First-principles data

Calculations on HfTi$_3$Pd$_4$In$_2$Sb$_2$ (space group C2, No. 5) with r²SCAN (remark: doubtful) yield an electron effective mass m* of 1.12 m0.
With r²SCAN+D3(BJ), we obtain for a sheet of Mg2Al2Se3Te2 (space group P-3m1) (2 layers) an electron effective mass m* of 0.27 m0.